DFT results

At the HSE06+BSE level, tetragonal BaMoO4 (-3% uniaxial deformation along [100]) shows an exciton binding energy (lowest direct state) of 2.014 eV, a lowest dipole-allowed exciton energy of 3.995 eV and a refractive index n at 589 nm with electron-hole interaction of 1.943.

According to PET-OMat-S (machine-learned potential), RhCu5 (#123) has an E_form of 0.0 eV/atom.

According to SG4, Pt2NiPdTe8 (#2) has a computed VBM–CBM gap of 0.0 eV.

According to PET-OMat-S+D3(BJ) (machine-learned potential), C13H10N4S5 (#5) (at p = 0.5 GPa) has a cell volume per atom of 12 Å³ per atom.

At the DFT (PBEsol) level, TiNbSi4 (#22) (uniaxial strain ∥ [010]: -3.6%, transverse dimensions constant) shows a density of states N(E) averaged over approximately E_F ± 0.2 eV of 0.254 states/eV per atom, an E_strained − E_unstrained of 21.88 meV/atom and a uniaxial tensile stress (negative in compression) of -14.25 GPa.

At the DFT (PBEsol) level, In4BAs3Sb2 (R3m) (+1.5% biaxial strain in the (11-20) plane, other dimensions held) shows an E_strained − E_unstrained of 4.878 meV/atom and a direction-averaged in-plane stress σ_ip (positive for tension) of 1.914 GPa.

According to PET-OMAD-S (machine-learned potential), HgCdZnSe3 (Imm2) has a cell volume per atom of 26 Å³ per atom.

At the DFT (r2SCAN) level, ZrAgZn (#189) shows a density of states N(E) averaged over approximately E_F ± 0.2 eV of 0.757 states/eV per atom, a shear modulus (VRH average) of 31.35 GPa, a Hill-averaged Young's modulus of 86.29 GPa, an elastic stiffness c11 of 147.0 GPa, an elastic stiffness c12 of 97.82 GPa and an elastic stiffness c13 of 100.9 GPa.

According to DFT (r2SCAN), VWB2 (#38) has a mass per unit volume of 10.99 g/cm³, a mean nearest-neighbor separation of 2.052 Å, a cell parameter a of 3.029 Å, a cell length b of 3.109 Å, a c of 8.230 Å and an average of the 7 shortest interatomic distances from the W site of 2.317 Å.

According to HSE06+D3(BJ), PdTe2Br6 (#2) has an effective mass of electrons of 0.75 m_e.

According to evGW@r2SCAN, MgCdSeTe (#156) has a computed VBM–CBM gap of 2.5 eV.

At the PBEsol+DMFT level, Ru9Al (#187) shows a maximum PM-phase persistent d-shell moment of 0.103 μ_B, a maximum equal-time d-shell moment of 1.584 μ_B and a quasiparticle mass renormalisation of 1.180.

At the DFT (PBEsol) level, AgI3 (R-3m) shows an elastic stiffness c11 of 26.07 GPa, an elastic stiffness c12 of 15.34 GPa, an elastic stiffness c13 of 25.17 GPa, an elastic stiffness c33 of 100.9 GPa and an elastic stiffness c44 of -2.51 GPa.

At the DFT (PBEsol) level, BeHgSnSe4 (I-4) (remark: without LO-TO splitting) shows a highest-frequency Γ mode without LO–TO splitting of 494 cm⁻¹.

According to DFT-LDA, C54 TiGe2 (#70) (+3% uniaxial deformation along [100]) has a density of states N(E) averaged over approximately E_F ± 0.2 eV of 0.344 states/eV per atom, an E_strained − E_unstrained of 9.133 meV/atom and a uniaxial tensile stress (negative in compression) of 6.347 GPa.

According to DFT (r2SCAN), ZrGe5P8 (#82) has a density of states N(E) averaged over approximately E_F ± 0.4 eV of 0.232 states/eV per atom.